| crystal | symmetry | case | method | remark | result |
|---|---|---|---|---|---|
| AgIn0.1Ga0.9Te2 | I-42d | random alloy | r2SCAN+rVV10 | - | mixing enthalpy 1.2 meV/atom; interaction parameter Ω 0.052 eV per shared site; ρ_calc 5.96 g/cm^3; relative excess volume V^E/V_Vegard 0.0 % |
| ZnxCd1−xS (x = 0.745) | F-43m, #216 | random solid solution | r2SCAN | - | mixing enthalpy 13.4 meV/atom; interaction parameter Ω 0.141 eV per shared site; ρ_calc 4.34 g/cm^3; relative excess volume V^E/V_Vegard -0.2 % |
| Zr(O1−xSx)2 (x = 0.125) | P21/c, #14 | random solid solution | r2SCAN | The cell didn't keep the structure that is given, since its atoms moved up to 1.0 Å from their sites, so its values are those of a distorted form | mixing enthalpy 127.5 meV/atom; interaction parameter Ω 1.749 eV per shared site; ρ_calc 5.45 g/cm^3; relative excess volume V^E/V_Vegard 1.4 % |
| Mo(S1−xSex)2 (x = 0.257) | R3m, #160 | random solid solution | r2SCAN+rVV10 | - | mixing enthalpy 1.7 meV/atom; interaction parameter Ω 0.013 eV per shared site; ρ_calc 5.43 g/cm^3; relative excess volume V^E/V_Vegard 0.6 % |
| La3Ir0.25Nb0.75O7 | Cmcm, #63 | random solid solution | r2SCAN | - | mixing enthalpy -0.3 meV/atom; interaction parameter Ω -0.016 eV per shared site; net spin moment m_s 0.00 μB/atom; ρ_calc 6.53 g/cm^3; relative excess volume V^E/V_Vegard 0.5 % |
| (TaxRu1−x)2O5 (x = 0.875) | C2/c, #15 | random solid solution | r2SCAN | - | mixing enthalpy 18.3 meV/atom; interaction parameter Ω 0.584 eV per shared site; net spin moment m_s 0.00 μB/atom; ρ_calc 8.45 g/cm^3; relative excess volume V^E/V_Vegard 0.4 % |
| GexZn1−xSe (x = 0.625) | Pnma, #62 | random solid solution | r2SCAN+rVV10 | The cell didn't keep the structure that is given, since its atoms moved up to 1.7 Å from their sites and it was strained by 10%, so its values are those of a distorted form; The semilocal gap was 0.05 eV narrower at other k-points than at the end members' valleys, so the gap is too wide by about that | mixing enthalpy 80.1 meV/atom; interaction parameter Ω 0.683 eV per shared site; ρ_calc 5.13 g/cm^3; relative excess volume V^E/V_Vegard 1.2 % |
| SrxCa1−xTa2O6 (x = 0.667) | Pnma, #62 | random solid solution | r2SCAN | - | mixing enthalpy 4.1 meV/atom; interaction parameter Ω 0.168 eV per shared site; ρ_calc 7.55 g/cm^3; relative excess volume V^E/V_Vegard 0.1 % |
| PdSe1−xSx (x = 0.5) | P42/m, #84 | random solid solution | r2SCAN | - | mixing enthalpy 11.0 meV/atom; interaction parameter Ω 0.088 eV per shared site; ρ_calc 7.19 g/cm^3; relative excess volume V^E/V_Vegard 0.0 % |
| Ta1.5V1.5B2 | P4/mbm, #127 | random solid solution | r2SCAN | - | mixing enthalpy 61.9 meV/atom; interaction parameter Ω 0.412 eV per shared site; ρ_calc 10.89 g/cm^3; relative excess volume V^E/V_Vegard 1.4 % |
| Ta1−xAux (x = 0.75) | Im-3m, #229 | random solid solution | r2SCAN | The cell didn't keep the structure that is given, since its atoms lie 0.41 Å (rms) from their sites and it was strained by 12%, so its values are those of a distorted form | mixing enthalpy 6.8 meV/atom; interaction parameter Ω 0.036 eV per shared site; ρ_calc 18.3 g/cm^3; relative excess volume V^E/V_Vegard 0.8 % |
| Pt0.857Ti0.143Se2 | P-3m1 | random alloy | r2SCAN+rVV10 | - | mixing enthalpy 23.5 meV/atom; interaction parameter Ω 0.577 eV per shared site; ρ_calc 8.40 g/cm^3; relative excess volume V^E/V_Vegard 2.6 % |
| BaAgBi1−xPx (x = 0.767) | P63/mmc, #194 | random solid solution | r2SCAN+rVV10 | - | mixing enthalpy 22.4 meV/atom; interaction parameter Ω 0.375 eV per shared site; ρ_calc 6.43 g/cm^3; relative excess volume V^E/V_Vegard 0.4 % |
| ZnxCd1−xTe (x = 0.75) | P63mc, #186 | random solid solution | r2SCAN+rVV10 | - | mixing enthalpy 7.9 meV/atom; interaction parameter Ω 0.085 eV per shared site; ρ_calc 5.74 g/cm^3; relative excess volume V^E/V_Vegard -0.1 % |
| GeS0.104Se0.896 | Pnma | random alloy | r2SCAN+rVV10 | - | mixing enthalpy 1.7 meV/atom; interaction parameter Ω 0.036 eV per shared site; ρ_calc 5.20 g/cm^3; relative excess volume V^E/V_Vegard 0.3 % |
| Sn0.733La0.267Te | Fm-3m | random alloy | r2SCAN+rVV10 | The cell didn't keep the structure that is given, since its atoms moved up to 1.9 Å from their sites, so its values are those of a distorted form | mixing enthalpy 19.8 meV/atom; interaction parameter Ω 0.202 eV per shared site; ρ_calc 6.12 g/cm^3; relative excess volume V^E/V_Vegard 6.2 % |
| ZnGeAs1.786P0.214 | I-42d | random alloy | r2SCAN | - | mixing enthalpy 2.1 meV/atom; interaction parameter Ω 0.044 eV per shared site; ρ_calc 5.20 g/cm^3; relative excess volume V^E/V_Vegard 0.0 % |
| ZnSn0.375Ge0.625P2 | I-42d | random alloy | r2SCAN | - | mixing enthalpy 9.6 meV/atom; interaction parameter Ω 0.163 eV per shared site; ρ_calc 4.31 g/cm^3; relative excess volume V^E/V_Vegard 0.1 % |
| PtxNb1−xSe2 (x = 0.857) | P-3m1, #164 | random solid solution | r2SCAN+rVV10 | - | mixing enthalpy 32.7 meV/atom; interaction parameter Ω 0.800 eV per shared site; ρ_calc 8.54 g/cm^3; relative excess volume V^E/V_Vegard 2.8 % |
| WxMo1−xS2 (x = 0.738) | P63/mmc, #194 | random solid solution | r2SCAN+rVV10 | - | mixing enthalpy -1.2 meV/atom; interaction parameter Ω -0.019 eV per shared site; ρ_calc 6.88 g/cm^3; relative excess volume V^E/V_Vegard 0.0 % |
| Mn0.733Sc0.267Ni | Pm-3m | random alloy | r2SCAN | - | mixing enthalpy 29.6 meV/atom; interaction parameter Ω 0.303 eV per shared site; net spin moment m_s 1.76 μB/atom; ρ_calc 6.97 g/cm^3; relative excess volume V^E/V_Vegard 0.0 % |
| Cr2Ga0.5Al0.5C | P63/mmc, #194 | random solid solution | r2SCAN | - | mixing enthalpy 19.6 meV/atom; interaction parameter Ω 0.313 eV per shared site; net spin moment m_s 0.00 μB/atom; ρ_calc 5.76 g/cm^3; relative excess volume V^E/V_Vegard 2.4 % |
| InTaxNb1−xO4 (x = 0.25) | P2/c, #13 | random solid solution | r2SCAN | - | mixing enthalpy -0.1 meV/atom; interaction parameter Ω -0.003 eV per shared site; ρ_calc 6.72 g/cm^3; relative excess volume V^E/V_Vegard 0.0 % |
| Zn(CrxFe1−x)2O4 (x = 0.25) | Fd-3m, #227 | random solid solution | r2SCAN+U | - | mixing enthalpy 2.4 meV/atom; interaction parameter Ω 0.045 eV per shared site; net spin moment m_s 0.00 μB/atom; ρ_calc 5.32 g/cm^3; relative excess volume V^E/V_Vegard 0.0 % |